Simulation summary

Ni7Be in Fm-3m was studied in DFT (r2SCAN), where its energy of formation equals -0.1 eV/atom.
Within DFT (r2SCAN), C6 Hf2 Sc1 Ta3(10$\bar{1}$) surface in C2/m is found to have a surface energy of 1.7 J/m2.
Within DFT (PBEsol), Ga1 Mg3 N1 in Pm$\bar{3}$m is found to have a bulk modulus of 77 GPa.
Ca1 Cu2 H6 Na1 in P4/mmm was studied in DFT (r2SCAN), where its computed band gap equals 0.0 eV.
Al1 Ga3 P4 in P$\bar{4}$3m was studied in hybrid DFT (HSE06), where its lattice thermal conductivity in its best direction at 300 K by the Boltzmann equation in HSE06 equals 62.15 W/(m K) and its rise in the lattice thermal conductivity in HSE06 at 300 K with one isotope of each element equals 3.5 %.
Co1 K1 Mn2 O6(0001) surface in P$\bar{3}$1m was studied in r2SCAN+U, where its ionization energy equals 3.6 eV.
ZnGe2O2N2 in R-3m was studied in HSE06+D3, where its volume equals 11 Å³/atom.
Within DFT (r2SCAN), the (10-1) surface of HfTaZnGa4Ge in P2 is found to have a surface energy of 1.4 J/m2.
Within DFT (r2SCAN), BiIr3S6 in P-31c is found to have a bulk modulus of 77 GPa.
Ag2 Si2 Sr1 in I4/mmm (spin-orbit: if heavy) was studied in phonons alone in r2SCAN, at 300 K, where its phonon-limited resistivity at 300 K equals 10.17 μΩ cm and its mean free path of electrons at 300 K in r2SCAN, with any correction for spin-orbit coupling equals 15.4 nm.
Within DFT (r2SCAN), SrS2O6 in R-3 (remark: without LO-TO splitting) is found to have a top optical phonon of 1230 cm-1.
Sb1 Te4 Y2 in Cmcm was studied in optB86b-vdW, where its net moment equals 0.0 μB/atom.
Within DFT (r2SCAN), orthorhombic antiperovskite Ca$_{3}$GeO in Pnma is found to have a density of 3.32 g/cm³, an energy above competing phases of -21 meV/atom and a cohesive energy of 4.34 eV/atom.
Within GLLB-SC, As2O5 in P41212 is found to have a computed excess of the least direct gap over the band gap in GLLB-SC of 0.00 eV.
Al1 Cr4 in R$\bar{3}$m was studied in DFT (r2SCAN), where its density equals 5.91 g/cm³, its energy above competing phases equals -21 meV/atom and its cohesive energy equals 3.62 eV/atom.
Within r2SCAN+rVV10, As4 Ba2 Ce1 Th1 in Imma is found to have an energy of formation of -1.5 eV/atom.
C6 Na1 in P6/mmm (spin-orbit: if heavy) was studied in DFT (r2SCAN), where its logarithmic mean energy of the phonons that couple in r2SCAN, with any correction for spin-orbit coupling equals 69.8 meV, its London penetration depth without defects in r2SCAN, with any correction for spin-orbit coupling equals 48 nm, its coherence length without defects in r2SCAN, with any correction for spin-orbit coupling equals 22 nm, its spread of the superconducting gap over the Fermi surface in r2SCAN, with any correction for spin-orbit coupling equals 72 % and its product of λ and the phonons' mean square energy in r2SCAN, with any correction for spin-orbit coupling equals 8377 meV².
Within DFT (r2SCAN), θ-CuGa2 in P4/mmm is found to have a density of 7.40 g/cm³, a cohesive energy of 3.27 eV/atom and a states at Fermi level of 0.234 per eV per atom.
Within DFT (r2SCAN), Ag5Mn4Ga5CrTe15 in Cm is found to have an energy of formation of -0.4 eV/atom.
Within r2SCAN with the coupling to phonons, Nb$_{6}$C$_{5}$H in C2/m is found to have a Sommerfeld coefficient γ in r2SCAN of 17.14 mJ/(mol K²).
Within DFT (r2SCAN), Ni1 P2 in Pnnm (spin-orbit: if heavy) is found to have a resistivity at 300 K of a square wire 8 nm wide in r2SCAN, with any correction for spin-orbit coupling of 46.3 μΩ cm.
MgMnO2 in R-3m (temperature: 300) was studied in Boltzmann equation in PET-OMat, on a structure that the potential relaxed and DFT didn't, where its mean lattice thermal conductivity at 300 K by the Boltzmann equation in a learned potential equals 12.22 W/(m K), its lattice thermal conductivity in its best direction at 300 K by the Boltzmann equation in a learned potential equals 12.86 W/(m K), its lattice thermal conductivity in its worst direction at 300 K by the Boltzmann equation in a learned potential equals 10.93 W/(m K), its ratio of the best direction's lattice thermal conductivity to the worst's at 300 K by the Boltzmann equation in a learned potential equals 1.18, its mean lattice thermal conductivity with one isotope of each element at 300 K by the Boltzmann equation in a learned potential equals 12.39 W/(m K) and its mean width of the phonons, as a share of their frequency, at 300 K by the Boltzmann equation in a learned potential equals 2.30 %.
Within r2SCAN+U, CrVO2ClF in I4/m is found to have a bulk modulus of 58 GPa.
BaSr3SnS5 in P1 was studied in r2SCAN+rVV10, where its bulk modulus equals 47 GPa.